ordered Hf₀.₂₅Zr₀.₇₅Co₂ (R3m) | r2SCAN (remark: metallic, and in good metals electrons carry most of the heat) | B/G ratio 2.11 | speed of longitudinal sound waves 5.49 km/s | transverse elastic wave velocity vt 2.96 km/s | Debye velocity 3.30 km/s | Debye temperature (ΘD) 409 K | minimum lattice thermal conductivity κ_min 1.1 W/m·K
Sn₂PtSrGe (I4mm) | r2SCAN (remark: metallic, and in good metals electrons carry most of the heat) | B/G ratio 2.33 | speed of longitudinal sound waves 3.81 km/s | transverse elastic wave velocity vt 1.99 km/s | Debye velocity 2.23 km/s | Debye temperature (ΘD) 229 K | minimum lattice thermal conductivity κ_min 0.52 W/m·K
C₅H₁₀Br₂O₂ (P2₁/c) | r2SCAN+rVV10 | B/G ratio 2.01 | speed of longitudinal sound waves 3.24 km/s | transverse elastic wave velocity vt 1.77 km/s | Debye velocity 1.97 km/s | Debye temperature (ΘD) 270 K | minimum lattice thermal conductivity κ_min 0.80 W/m·K
GeSb₄Se₇ (P3̄m1) | r2SCAN+rVV10 | B/G ratio 1.56 | speed of longitudinal sound waves 3.46 km/s | transverse elastic wave velocity vt 2.03 km/s | Debye velocity 2.25 km/s | Debye temperature (ΘD) 225 K | minimum lattice thermal conductivity κ_min 0.47 W/m·K
Pt₄Ni₃Ti₂ (C2/m) | r2SCAN (remark: metallic, and in good metals electrons carry most of the heat) | B/G ratio 2.47 | speed of longitudinal sound waves 4.99 km/s | transverse elastic wave velocity vt 2.56 km/s | Debye velocity 2.87 km/s | Debye temperature (ΘD) 357 K | minimum lattice thermal conductivity κ_min 0.98 W/m·K
AgNbS3 (P-1) | r2SCAN+rVV10 | B/G ratio 2.27 | speed of longitudinal sound waves 3.71 km/s | transverse elastic wave velocity vt 1.95 km/s | Debye velocity 2.18 km/s | Debye temperature (ΘD) 244 K | minimum lattice thermal conductivity κ_min 0.59 W/m·K
ScPSe₂S₂ (P1̄) | r2SCAN+rVV10 | B/G ratio 1.61 | speed of longitudinal sound waves 3.57 km/s | transverse elastic wave velocity vt 2.08 km/s | Debye velocity 2.31 km/s | Debye temperature (ΘD) 241 K | minimum lattice thermal conductivity κ_min 0.53 W/m·K
RbHTeOF₄ (C2/c) | r2SCAN | B/G ratio 2.10 | speed of longitudinal sound waves 2.82 km/s | transverse elastic wave velocity vt 1.52 km/s | Debye velocity 1.70 km/s | Debye temperature (ΘD) 199 K | minimum lattice thermal conductivity κ_min 0.50 W/m·K